Calculated properties

When the (20-23) surface of Ti2SiC in P63/mmc is calculated with DFT-r2SCAN, the surface energy σ is 2.49 J/m2.